FeScF6 in R-3, #148, element: Fe; PBEsol+U+V (U and V by linear response); largest magnetic moment on any atom calculated with PBEsol+U+V 4.02 μ_B
NaVWCl6 in P312, #149, element: W; PBEsol+U+V (U and V by linear response); largest magnetic moment on any atom calculated with PBEsol+U+V 2.46 μ_B
Li2NiF5 in C2/m, element: Ni; PBEsol+U+V (U and V by linear response); largest magnetic moment on any atom calculated with PBEsol+U+V 0.87 μ_B
Co2SiO4 in I-42d, #122, element: Co; PBEsol+U+V (U and V by linear response); largest magnetic moment on any atom calculated with PBEsol+U+V 2.53 μ_B
KCoO2 in I-42d, element: Co; PBEsol+U+V (U and V by linear response); largest magnetic moment on any atom calculated with PBEsol+U+V 2.70 μ_B
Fe2TiO6 in P312, #149, element: Fe; PBEsol+U+V (U and V by linear response); largest magnetic moment on any atom calculated with PBEsol+U+V 3.95 μ_B
RbFeAl2F9 in Cmmm, #65, element: Fe; PBEsol+U+V (U and V by linear response); largest magnetic moment on any atom calculated with PBEsol+U+V 3.30 μ_B
Mn2O3 in C2/c, #15, element: Mn; PBEsol+U+V (U and V by linear response); largest magnetic moment on any atom calculated with PBEsol+U+V 3.51 μ_B
Li2NiFe2O5 in C2/m, #12, element: Fe; PBEsol+U+V (U and V by linear response); largest magnetic moment on any atom calculated with PBEsol+U+V 3.94 μ_B
Li3Fe2O5 in C2/m, #12, element: Fe; PBEsol+U+V (U and V by linear response); largest magnetic moment on any atom calculated with PBEsol+U+V 3.87 μ_B
BaCoIO6 in P312, #149, element: Co; PBEsol+U+V (U and V by linear response); largest magnetic moment on any atom calculated with PBEsol+U+V 0.00 μ_B
TlCuTiF7 in P-1, #2, element: Cu; PBEsol+U+V (U and V by linear response); largest magnetic moment on any atom calculated with PBEsol+U+V 0.79 μ_B